First-principles data

FeRuRhGe [F$\bar{4}$3m]; DFT-r2SCAN; lowest zone-center optical phonon frequency (negative if imaginary): 190.7 cm^-1
CdZnSnO$_{4}$ [Imma]; r²SCAN+rVV10; theoretical band gap: 1.10 eV
KSrHgAs [F$\bar{4}$3m]; WC; reciprocal of the direction-averaged inverse hole effective mass: 0.280 m_e
Pt$_{5}$In [P$\bar{6}$2m], (0001) in-plane biaxial strain of -0.8%; DFT-r2SCAN; density of electronic states g(E) within roughly 0.2 eV on either side of the Fermi level: 1.016 states/eV per atom; energy relative to the unstrained structure: 1.925 meV/atom; direction-averaged in-plane stress σ$_{ip}$ (positive for tension): -2.353 GPa
Ga$_{4}$AlN$_{4}$As [I$\bar{4}$m2]; MACE-MPA-0 (machine-learned potential) (remark: doubtful: it relaxed to a cell whose proportions differ from the given one's by over 8%); lowest zone-center optical phonon frequency (negative if imaginary): 67.29 cm^-1
GaAl4AsSb4 [R3m]; DFT-PBEsol (remark: without LO-TO splitting); highest-frequency Γ mode without LO–TO splitting: 351 cm^-1
AgCuS [Cmcm]; DFT-HSE06; E$_{form}$: -0.24 eV/atom
ZrNbAs [I4/mmm], +1.6% biaxial strain in the (001) plane; DFT-HSE06; atomic volume: 18.6 Å3/atom
In2Ga2AlN5 [Imm2]; HISS; theoretical smallest valence-to-conduction band gap at the same k-point: 2.552 eV
AlSbSiS [P3m1]; rev-vdW-DF2; atomic volume: 25.6 Å3/atom
TiIrRhIn [I-4m2]; PET-OMAD-S (machine-learned potential); Hill shear modulus: 82.39 GPa; E$_{Hill}$: 217.8 GPa; elastic stiffness c11: 280.3 GPa; elastic stiffness c12: 152.1 GPa; elastic stiffness c13: 173.4 GPa; elastic stiffness c33: 273.8 GPa
PbSnSSe [P2/m]; PET-OMat-S (machine-learned potential) (remark: without LO-TO splitting); highest-frequency Γ mode without LO–TO splitting: 195 cm^-1
Sr$_{2}$AlVO$_{6}$ [Fm$\bar{3}$m], lattice fixed to that of Sr$_{2}$AlTaO$_{6}$; HSEsol; theoretical band gap: 2.44 eV
MgHgZn$_{2}$Te$_{4}$ [P$\bar{4}$m2]; DFT-PBEsol; reciprocal of the direction-averaged inverse hole effective mass: 0.172 m_e; Hill shear modulus: 17.09 GPa; E$_{Hill}$: 45.41 GPa; elastic stiffness c11: 71.84 GPa; elastic stiffness c12: 23.05 GPa
In$_{2}$Ga$_{5}$N$_{4}$As$_{3}$ [Cm]; DFT-PBEsol; lowest zone-center optical phonon frequency (negative if imaginary): 53.01 cm^-1
Cd$_{8}$S$_{6}$SeTe [R3m], ε = +2% along [0001], all other strain components zero; PET-OMAD-S (machine-learned potential); energy relative to the unstrained structure: 2.906 meV/atom; stress along the uniaxial loading direction (positive for tension): 1.757 GPa
Na$_{2}$Li$_{2}$SnO$_{4}$ [C2/m]; DFT-r2SCAN; ρ$_{calc}$: 3.801 g/cm3; average nearest-neighbor distance: 2.037 Å; length of lattice vector a: 10.94 Å; b: 3.186 Å; c-axis lattice parameter: 7.719 Å; conventional unit-cell parameter β: 128.0 °
Mo4N3 [I4/mmm]; HISS; density of electronic states g(E) within roughly 0.2 eV on either side of the Fermi level: 0.609 states/eV per atom
NiCu [I4$_{1}$/amd], lattice fixed to that of AuCu; MS1; density of electronic states g(E) within roughly 0.2 eV on either side of the Fermi level: 0.739 states/eV per atom; average Fermi velocity: 3.629 10⁵ m/s; spin polarization near the Fermi level: -52.12 %; largest atomic spin magnetic moment: 0.900 μ_B
Hf$_{2}$VSi$_{2}$Ge [Cmmm], lattice fixed to that of Ti$_{2}$VSi$_{2}$Ge; DFT-PBEsol; lowest zone-center optical phonon frequency (negative if imaginary): 52.35 cm^-1
CsRb$_{3}$Se$_{2}$ [P$\bar{4}$m2], lattice fixed to that of CsRb$_{3}$S$_{2}$; DFT-PBEsol (remark: without LO-TO splitting); highest-frequency Γ mode without LO–TO splitting: 125 cm^-1
NaLi3Te2 [P-4m2]; DFT-PBEsol; bulk modulus K: 25 GPa
Ag2AlIn [R3m]; PET-MAD-S 1.6 (machine-learned potential); atomic volume: 19.9 Å3/atom
Li3RhO4 [Cmmm]; DFT-HSE06 (remark: not the ground state); net magnetic moment μ: 0.25 Bohr magnetons per atom